Calculated properties

We ran r2SCAN+U on sillenite FeBi25O40 in No. 195 and found that its electron occupation of the 2p subshell per oxygen atom is 5.0 and its O 2p-band center vs. VBM (occupied states) is -2.50 eV.
When triclinic InMnF3 in No. 2 is calculated with r2SCAN+U+rVV10, the electron occupation of the 2p subshell per fluorine atom is 5.7 and the F 2p-band center vs. VBM (occupied states) is -5.80 eV.
When orthorhombic MgAg2F4 in No. 65 is calculated with r²SCAN, the electron occupation of the 4d subshell per silver atom is 9.9, the Ag 4d-band center vs. VBM (occupied states) is -1.33 eV, the electron occupation of the 2p subshell per fluorine atom is 5.8 and the F 2p-band center vs. VBM (occupied states) is -4.18 eV.
When C10H12Cl4CoN2 in P-1 is calculated with r2SCAN+rVV10, the electron occupation of the 2p subshell per carbon atom is 2.6, the C 2p-band center vs. VBM (occupied states) is -5.91 eV, the electron occupation of the 3p subshell per chlorine atom is 5.7 and the Cl 3p-band center vs. VBM (occupied states) is -2.59 eV.
When hexagonal RhTa3Zr2 in No. 194 is calculated with r²SCAN, the electron occupation of the 4d subshell per zirconium atom is 2.9, the zirconium 4d band centre (filled states only, Fermi level at zero) is -1.56 eV, the electron occupation of the 5d subshell per tantalum atom is 4.0, the tantalum 5d band centre (filled states only, Fermi level at zero) is -1.93 eV, the electron occupation of the 4d subshell per rhodium atom is 8.2 and the rhodium 4d band centre (filled states only, Fermi level at zero) is -3.40 eV.
We ran r²SCAN on tetragonal SnGa2K2 in No. 139 and found that its electron occupation of the 3p subshell per potassium atom is 6.0, its potassium 3p band centre (filled states only, Fermi level at zero) is -16.11 eV, its electron occupation of the 4s subshell per gallium atom is 1.1, its gallium 4s band centre (filled states only, Fermi level at zero) is -6.93 eV, its electron occupation of the 4p subshell per gallium atom is 2.2 and its gallium 4p band centre (filled states only, Fermi level at zero) is -3.68 eV.
When NaCl-type HoN is calculated with r²SCAN, the electron occupation of the 5d subshell per holmium atom is 1.4, the Ho 5d-band center vs. VBM (occupied states) is -2.11 eV, the electron occupation of the 2p subshell per nitrogen atom is 4.1 and the N 2p-band center vs. VBM (occupied states) is -1.91 eV.
When monoclinic V4Sc2Ge3C3 in No. 15 is calculated with r²SCAN, the electron occupation of the 2p subshell per carbon atom is 3.3 and the carbon 2p band centre (filled states only, Fermi level at zero) is -3.99 eV.